Simulation summary

When O(ads) on Rh(111) precovered with acac (C5H7O2) at 1.9 ligands/nm² (1.57 nm² cell, acac: acetylacetonate) is calculated with rev-vdW-DF2, the shortest O–Rh bond length between adsorbate and surface is 1.98 Å.